* gaseous ZrCp(OH)3⁺, doublet, cation of: (cyclopentadienyl)trihydroxozirconium: ωB97X-D3(BJ) length of the shortest bond between central Zr and ligand C 2.648 Å, longest Zr–C distance from the central atom to a ligand 2.726 Å, length of the shortest bond between central Zr and ligand O 1.894 Å, longest Zr–O distance from the central atom to a ligand 1.903 Å, θ_min(Cp–Zr–O) 102 degrees, Cp-Zr-O angle (max.) 114 degrees